First-principles data

Crystal; Space group; Theory; Result
MoCl6; P-31m; HSE06+D3; "lattice constant a 6.213 Å; lattice constant c 5.697 Å; density 2.691 g/cm³; mean distance to the nearest neighbour 2.277 Å; shortest distance from Cl to its first shell of neighbours 2.277 Å; longest distance from Cl to its first shell of neighbours 2.277 Å"
CsHI2; I4/mcm; r2SCAN; mean electron mass 0.67 m_e